CsAuTe3 (C2/c, monoclinic) was studied in PBEsol, where its modulus of rigidity (Hill average) equals 8.10 GPa, its isotropic Young's modulus in the Voigt–Reuss–Hill (VRH) scheme equals 21.05 GPa, its largest normal-mode wavenumber at the simulation cell's Brillouin-zone center equals 183.1 1/cm, its Poisson's ratio (Voigt–Reuss–Hill average) equals 0.299, its isotropic aggregate VP equals 2.075 km/s and its polycrystalline transverse sound velocity equals 1.110 km/s. W3Ta (Pm-3n, cubic) was studied in MS-B86bl, where its calculated energy gap equals 0.0 eV. Within TM, RbIF6 (R-3m) is found to have a hole effective mass (harmonic mean over directions) of 2.808 m₀. Within r²SCAN, MgBe3S2Te2 (R3m) is found to have an atomic volume of 21 A^3/atom.